Formula & Case & Theory & Remark & Fermi-referenced Co 2p3/2 XPS binding energy calibrated to a single measured peak [eV] \\
\hline
pristine Co(0001) & surface Co atom (bonded to 9 Co, and to 2 C and Mo of the adsorbate; 0.2 Å above the adsorbate-free surface's top heavy atom) beside intact adsorbed Mo(CO)6, surface coverage 1.19 nm⁻² & RPBE ΔSCF on r2SCAN+rVV10 geometries & its lab check passed, but had no case like this; its calibration, in a metal, may not carry over; at best metastable, as a reacted form is lower; about the mean of a spin-split line & 778.21 \\